Calculated properties

* Sn2Pt2S4TeSe3, isolated sheet: DFT (PBEsol) enthalpy of mixing from the two-dimensional end members SnPtS2Se2 and SnPtS2Te2 of the same structure type 1.554 meV atom⁻¹